- Ir(111) with 1.0 O per nm² on its terrace, etch step *Ir + *O → IrO(g) (the Ir is an adatom, and takes O from the terrace), 1.02 nm² cell: RPBE//r²SCAN+rVV10 (remark: not checked against measurements; its electronic state is in doubt) reaction energy excluding product desorption -0.16 eV, reaction energy to the adsorbed product in its most stable configuration found -1.50 eV
- reaction MoCp2Cl2* + O* → MoCpCl2* + cyclo[CH(O)CHCHCHCH]* on Mo(110): rev-vdW-DF2 (remark: this method puts whole depositions too far uphill) reaction energy E_rxn, non-interacting separate adsorbates -1.27 eV
- clean (0001) facet of Ru, reaction RuO4 → RuO3* + O* at a full inhibitor layer of aniline (bound by aniline → C6H6N* + ½ H2; 1.9 per nm²), less one molecule per cell,, 1.57 nm² cell: r²SCAN+rVV10 (remark: not checked against measurements) ΔE_r for forming the adsorbed products from the non-interacting reactants -5.56 eV
- the reaction SiBr2I* → SiBrI* + Br* on Si-terminated Mo5Si3(110): r²SCAN+rVV10//rev-vdW-DF2 (remark: not checked against measurements) reaction energy E_rxn, non-interacting separate adsorbates -1.10 eV
- amorphous HfO₂ with 6.7×10¹⁴ OH/cm², reaction Hf(NMe2)4 → HfC8H24N4(H)* (in which the surface's O-H bond parts, with what it took from the surface in brackets; Hf(NMe2)4 = tetrakis(dimethylamido)hafnium) at a full inhibitor layer of chlorotrimethylsilane (bound by SiMe3Cl + H* → SiC3H9* + HCl; 2.5 per nm²), 1.19 nm² cell: rev-vdW-DF2//r²SCAN+rVV10 (remark: not checked against measurements; a product has no bond to the surface, and might desorb; one patch of a glass that a learned potential made) ΔE_r for forming the adsorbed products from the non-interacting reactants -0.51 eV
- conversion of adsorbed Al(C₂H₅)₂ and adsorbed Ta(CH₃)₃Cl₂ into adsorbed Al(C₂H₅)₂Cl and adsorbed Ta(CH₃)₃Cl on Al-terminated Al₃Ta(110): r²SCAN+rVV10//rev-vdW-DF2 (remark: this method puts whole depositions too far uphill; an adsorbed state has a lower form, perhaps behind a barrier) reaction energy E_rxn, non-interacting separate adsorbates -2.41 eV
- TiN(111) with θ(O) = 1 at the next N sites and θ(H) = 1/3 on top of the O, reaction O-H* + hexyne → O-(hexyne·H)* (hexyne = 3-hexyne), 0.93 nm² cell: rev-vdW-DF2//r²SCAN+rVV10 (remark: not checked against measurements) ΔE_r for forming the adsorbed products from the non-interacting reactants -1.31 eV
- amorphous Al₂O₃ with 7.2×10¹⁴ OH/cm², reaction C2H3O2* + H* → AcOH at a full inhibitor layer of acetic acid (bound by AcOH + OH* → C2H3O2* + H2O; 5.4 per nm²), 1.11 nm² cell: HSE06-D3(BJ)//r²SCAN+rVV10 (remark: r2SCAN+rVV10 missed its lab check on layers' densities and losses; one patch of a glass that a learned potential made; other bonds change too; the slab has a lower form) reaction energy including product desorption 1.63 eV, byproduct desorption energy, E_des 0.31 eV
- Pt(PF₃)₃ dissociation into Pt(PF₃)₂ and PF₃ on the Si-terminated (011) surface of PtSi (lattice axes b < a < c): optB88-vdW//rev-vdW-DF2 (remark: this method puts whole depositions too far uphill) reaction energy E_rxn, non-interacting separate adsorbates -0.27 eV
- clean (110) facet of W, reaction [Cl]* + Hf(NMe2)4 → NMe2* + [Cl]Hf(NMe2)3 (Hf(NMe2)4 = tetrakis(dimethylamido)hafnium) at a full inhibitor layer of trichloro(propyl)silane (bound by Si(nPr)Cl3 → SiC3H7* + 3 Cl*; 1.3 per nm²), 1.48 nm² cell: r²SCAN+rVV10 (remark: not checked against measurements) reaction energy from the separated reactants to the separated products -0.81 eV
- the reaction CH3* → CH2* + H* on Al-terminated θ-CuAl2(001): RPBE//rev-vdW-DF2 (remark: not checked against measurements) reaction energy E_rxn, non-interacting separate adsorbates 0.11 eV
- amorphous Si3N4 with 4.3 F and 4.3 NH per nm², etch step (*N)SiF3 + HF(g) + HF(g) → *NH + HF(g) + SiF4(g) (HF breaking the last Si-N back bond, with a second HF as the proton's relay; once the site has reacted with 2 HF), at the Si that starts bonded to F at 1.57, F at 1.57, F at 1.58 and N at 1.68 Å, whose 1.68 Å bond breaks, 1.16 nm² cell: HSE06-D3(BJ)//r²SCAN+rVV10 (remark: not checked against measurements; its edge-sharing tetrahedra may be unusually reactive; one patch of a glass that a learned potential made; one site of one small amorphous model; the reference surface relaxed to a lower form; the surface is metastable, as it has a lower form) reaction energy from separated reactants to separated products -0.27 eV, ΔE_rxn from isolated reactants to adsorbed products (before desorption) -0.96 eV, energy to remove the two co-adsorbed product molecules to the gas phase 0.68 eV